First-principles data

When As substituting for S (next to 1 Cd and 3 Mg) in MgCd2S2Te in P3m1 (1 in 18) is calculated with r²SCAN, the cell parameter a is 4.247 Å, the c-axis lattice parameter is 10.64 Å, the average bond length at the dopant site (4 nearest neighbors) is 2.542 Å and the relative change in volume per atom is 0.211 %.

We ran r²SCAN on ordered SnGe₁.₅Si₀.₅N₄ in Imm2 and found that its cell parameter a is 5.953 Å, its b-axis lattice constant is 5.989 Å and its c-axis lattice parameter is 8.418 Å.

When a Ta dopant on a Pb site (TaPb) in β-PbO₂ in P4₂/mnm (1 in every 8 substituted) is calculated with r²SCAN, the cell parameter a is 4.975 Å, the c-axis lattice parameter is 3.403 Å, the average bond length at the dopant site (6 nearest neighbors) is 2.013 Å and the relative change in volume per atom is -1.029 %.

When U2PtC2 in I4/mmm is calculated with PBEsol, the cell parameter a is 3.480 Å and the c-axis lattice parameter is 12.38 Å.

When Pb3SnTe2Se2 in C2/m is calculated with r²SCAN, the cell parameter a is 7.736 Å, the b-axis lattice constant is 4.468 Å, the c-axis lattice parameter is 14.80 Å, the volumetric mass density is 7.604 g/cc, the average nearest-neighbor distance is 3.129 Å and the average distance d_avg from Te to the 6 nearest atoms is 3.212 Å.

When a Bi dopant on a Cd site (BiCd) (next to 1 S and 3 Se) in ordered CdS₀.₂₅Se₀.₇₅ in Pmm2 (1 in every 16 substituted) is calculated with r²SCAN, the cell parameter a is 4.317 Å, the b-axis lattice constant is 8.688 Å, the c-axis lattice parameter is 6.120 Å, the average bond length at the dopant site (4 nearest neighbors) is 2.818 Å and the relative change in volume per atom is 2.733 %.

We ran r²SCAN on a Ca dopant on a Mg site (CaMg) in MgGa₂Te₄ in I-4 (1 in every 5 substituted) and found that its cell parameter a is 6.311 Å, its c-axis lattice parameter is 11.73 Å, its average bond length at the dopant site (4 nearest neighbors) is 3.034 Å and its relative change in volume per atom is 2.124 %.

We ran r²SCAN on a Sb dopant on a Te site (SbTe) (next to 4 Hg) in ordered Cd₀.₂Hg₀.₈Te in I-4 (1 in every 15 substituted) and found that its cell parameter a is 10.38 Å, its c-axis lattice parameter is 6.548 Å, its average bond length at the dopant site (4 nearest neighbors) is 2.724 Å and its relative change in volume per atom is -0.681 %.

We ran r²SCAN on Cu2InAlO4 in P2/m and found that its cell parameter a is 5.405 Å, its b-axis lattice constant is 3.059 Å and its c-axis lattice parameter is 5.989 Å.

When a S dopant on an O site (SO) (site 2 of 4) in FeNbO₄ in C2/m (1 in every 24 substituted) is calculated with HSE06 (remark: not the ground state), the cell parameter a is 12.53 Å, the b-axis lattice constant is 3.819 Å, the c-axis lattice parameter is 6.806 Å, the average bond length at the dopant site (2 nearest neighbors) is 2.222 Å and the relative change in volume per atom is 1.989 %.

We ran r²SCAN on Zr₄N₃ in R3m and found that its cell parameter a is 3.237 Å and its c-axis lattice parameter is 32.09 Å.

We ran r²SCAN on Pb2Sn2S3Te in P-1 and found that its cell parameter a is 4.266 Å, its b-axis lattice constant is 7.354 Å and its c-axis lattice parameter is 7.407 Å.

When a Sn dopant on an Al site (SnAl) (site 1 of 2) in Sc₉Al₃O₂ in P-3m1 (1 in every 6 substituted) is calculated with r²SCAN, the cell parameter a is 6.229 Å, the c-axis lattice parameter is 7.655 Å, the average bond length at the dopant site (12 nearest neighbors) is 3.135 Å and the relative change in volume per atom is 0.671 %.

When InAl5P2Sb4 in P1 is calculated with r²SCAN, the cell parameter a is 4.240 Å, the b-axis lattice constant is 8.516 Å and the c-axis lattice parameter is 9.500 Å.

We ran r²SCAN on ordered ZrNi₂In₀.₅Ga₀.₅ in P-3m1 and found that its cell parameter a is 4.174 Å, its c-axis lattice parameter is 8.040 Å, its volumetric mass density is 8.239 g/cc, its average nearest-neighbor distance is 2.543 Å and its minimum atomic pair distance r_min is 2.501 Å.

When Ge substituting for Zn (site 2 of 3) in Zn3Mo2O9 in P21/m (1 in 6) is calculated with HSE06, the cell parameter a is 7.820 Å, the b-axis lattice constant is 7.188 Å, the c-axis lattice parameter is 8.463 Å, the average bond length at the dopant site (5 nearest neighbors) is 2.212 Å and the relative change in volume per atom is 2.169 %.